the gas-phase ligand exchange Cu(iPr-amd) + Al(CH3)2Cl → CuCl + Al(iPr-amd)(CH3)2 (iPr-amd: N,N'-diisopropylacetamidinate) was studied in transition-state theory with Eckart tunneling on r2SCAN-D4//ωB97X-D3(BJ) (remark: not checked against measurements; in ωB97M-V at 300 °C it's limited by collisions, so only an upper bound; overstated, as the saddle lies below the reactants; the pair may be trapped as a complex), where its common logarithm of the high-pressure limiting rate coefficient in cm³ molecule⁻¹ s⁻¹ at 100 °C equals -9.6, its common logarithm of the high-pressure limiting rate coefficient in cm³ molecule⁻¹ s⁻¹ at 200 °C equals -9.5, its common logarithm of the high-pressure limiting rate coefficient in cm³ molecule⁻¹ s⁻¹ at 300 °C equals -9.5 and its common logarithm of the high-pressure limiting rate coefficient in cm³ molecule⁻¹ s⁻¹ at 400 °C equals -9.4.